First-principles data

## Bi2Te3, sheet, +1% biaxial strain in its plane
SCAN results
ionization potential: 5.58 eV

## VWCr2N2 (P4mm)
PET-OMat-S (machine-learned potential) results
shear modulus (Hill average): 155.3 GPa
Young's modulus (Hill average): 396.5 GPa
elastic constant C11: 497.1 GPa
elastic constant C12: 283.1 GPa
elastic constant C13: 145.8 GPa
elastic constant C33: 528.6 GPa

## Ge2As2Te5 (P-3m1), +2% biaxial strain in the (0001) plane, other dimensions held
rev-vdW-DF2 results
energy relative to the unstrained cell: 7.522 meV/atom
mean in-plane stress, positive in tension: 2.117 GPa

## Ru2Nb3C2N3 (Amm2)
SevenNet-0 (machine-learned potential) results
lowest optical phonon at the zone centre (negative if imaginary): -339.2 cm⁻¹

## CdMgO10Zn8 (P3m1), +1% uniaxial strain along [1-100]
GGA-PBEsol results
mean transverse strain: -0.363 %

## CdSO4 (I-4)
TPSS results
remark: doubtful
hole mass (harmonic mean over directions): 4.451 m_e

## COZr2 (R-3m)
LDA (VWN) results
density of states within about 0.2 eV of the Fermi level: 0.299 states/eV per atom
mean Fermi velocity: 6.843 10⁵ m/s

## CoFeNi (P3m1)
GGA-PBEsol results
energy of formation: 0.04 eV per atom

## LuO8Ta2Y (C2)
GGA-PBEsol results
remark: doubtful: it includes the strain energy of another functional's geometry
energy of formation: -3.29 eV per atom

## MnFeCo2Ni4 (Pmm2), +0.75% biaxial strain in the (001) plane
GGA-PBEsol results
volume: 10.7 Å³ per atom

## FeCo2Ni3 (P4mm)
EAM (force field) results
volume: 11.1 Å³ per atom

## BiBr6Cs2Tl (Fm-3m), -1.6% biaxial strain in the (001) plane
PET-OMAD-S+D3(BJ) (machine-learned potential) results
volume: 37.8 Å³ per atom

## Y3Si6N11 (P4bm), -0.5% biaxial strain in the (001) plane
MACE-MPA-0 (machine-learned potential) results
volume: 12.0 Å³ per atom

## GaN5Sc2Y2 (R3m)
GGA-PBEsol results
energy of formation: -1.55 eV per atom

## AlCdS7Y3 (P63), +0.75% biaxial strain in the (0001) plane
GGA-PBE results
remark: doubtful: it includes the strain energy of another functional's geometry
energy relative to the unstrained cell: -2.327 meV/atom

## WReTe4 (P-6m2)
rev-vdW-DF2 results
volume: 25.7 Å³ per atom

## AuCu2Sn (P-6m2)
GGA-PBEsol results
lattice constant a: 4.056 Å
lattice constant c: 4.850 Å
density: 10.64 g/cm³
mean distance to the nearest neighbour: 2.526 Å

## Ni3Ti (Pm-3m), on the lattice of FeNi3
SevenNet-0 (machine-learned potential) results
bulk modulus: 252 GPa

## monoclinic Cu2S3Sn
LDA results
shortest distance from Sn to its first shell of neighbours: 2.401 Å
longest distance from Sn to its first shell of neighbours: 2.501 Å

## VReSe4 (P-6m2), at 3 GPa
rev-vdW-DF2 results
density of states within about 0.2 eV of the Fermi level: 0.906 states/eV per atom
largest spin moment on one atom: 0.001 μB

## Mo2SeTe3 (P3m1), +2% uniaxial strain along [11-20]
HSE06@PBE results
theoretical smallest direct gap: 1.361 eV

## Co6TaW (P-6m2), +0.75% biaxial strain in the (0001) plane
LDA results
density of states within about 0.2 eV of the Fermi level: 0.944 states/eV per atom
energy relative to the unstrained cell: 2.332 meV/atom
mean in-plane stress, positive in tension: 4.488 GPa

## C2InMn6Sn (P4/mmm)
WC results
remark: doubtful: it includes the strain energy of another functional's geometry
energy of formation: -0.05 eV per atom

## Ru3Rh (R-3m)
MACE-MPA-0 (machine-learned potential) results
volume: 14.1 Å³ per atom

## BiNaS2 (P4/mmm)
MACE-MPA-0 (machine-learned potential) results
energy relative to the I41/amd order: 72.79 meV/atom

## N2TiZr (P4/mmm)
GGA-PBE results
lattice constant a: 3.152 Å
lattice constant c: 4.436 Å
density: 6.294 g/cm³
mean distance to the nearest neighbour: 2.218 Å

## CoCu2Se3 (P-6m2)
MACE-MPA-0 (machine-learned potential) results
remark: without LO-TO splitting
top optical phonon: 250 cm⁻¹

## MoS8W3 (P-6m2)
GFN1-xTB (tight binding) results
volume: 17.1 Å³ per atom

## AgAl2Co (P4/mmm)
MACE-MPA-0 (machine-learned potential) results
remark: not the ground state
elastic constant C44: 83.73 GPa
Poisson's ratio (Hill average): 0.332
longitudinal speed of sound in a polycrystal: 5.602 km/s
transverse speed of sound in a polycrystal: 2.810 km/s
elastic Debye temperature: 389.5 K

## GeMg2O6Sn (R3), -0.5% biaxial strain in the (0001) plane
GGA-PBE results
volume: 10.8 Å³ per atom

## NbO5W (Pmmm)
r²SCAN results
remark: doubtful: it includes the strain energy of another functional's geometry
energy of formation: -2.44 eV per atom

## AlCu2InO4 (P-3m1)
HSE results
theoretical band gap: 1.46 eV